optPBE-vdW run on Fe3Si [Fm-3m], Ni substituting for Si, 1 in 8 (remark: doubtful: it includes the strain energy of another functional's geometry) finished: substitution energy E_sub = 1.69 eV
DFT (r2SCAN) run on CuPdHf(110) [No. 123], 4.7 Å thick film finished: WF = 4.17 eV
r2SCAN+SOC run on Al2AgZr2 [No. 127] (remark: doubtful: it includes the strain energy of another functional's geometry) finished: E_form = -0.41 eV/atom
MS1 run on Ti5S4 [I4/m], (110) surface, 6.6 Å film (remark: doubtful: it includes the strain energy of another functional's geometry) finished: γ_surf = 0.61 J m-2
hybrid DFT (HSE06) run on SnVO4(110) [No. 109], 9.2 Å thick film (remark: doubtful: it includes the strain energy of another functional's geometry) finished: γ_surf = 1.10 J m-2
DFT (r2SCAN) run on IrCs2Cl4Br2 [No. 139], iridium-site aluminum (Al(Ir)), 1 in every 4 substituted finished: DOS within ~0.4 eV of EF = 0.571 states/eV per atom, spin polarisation of the electronic states near the Fermi level = -47.00 %, net spin magnetisation per cell = 3.992 Bohr magnetons, largest single-site spin moment (m_max) = 0.715 Bohr magnetons
EV93 run on PbHgMg4Se4Te2 [No. 8] finished: calculated E_gap = 1.41 eV
DFT (r2SCAN) run on LaAlWO6 [P312] finished: V/N = 12.8 Å³/atom
r2SCAN+rVV10+SOC run on Hf2WSi2 [P4/mbm] finished: DOS within ~0.2 eV of EF = 0.230 states/eV per atom
B1WC run on MgGeNb2O8 [Cm], neutral Mg interstitial, 36-atom cell finished: calculated largest gap near EF = 3.436 eV, calculated occupied-unoccupied gap = 1.237 eV, net spin magnetisation per cell = 0.000 Bohr magnetons, largest single-site spin moment (m_max) = 0.671 Bohr magnetons
DFT (PBEsol) run on KRb2TeH [No. 123], tellurium-site arsenic (As(Te)), 1 in every 8 substituted finished: substitution energy E_sub = 2.82 eV
DFT (r2SCAN) run on ZnCd5Se5Te [No. 143], neutral tellurium antisite on the cadmium site (Te(Cd)) (site 2 of 3), 36 atoms per supercell finished: average nearest-neighbor outward relaxation at the defect site = 0.271 angstrom, largest displacement magnitude among host-lattice atoms = 0.655 angstrom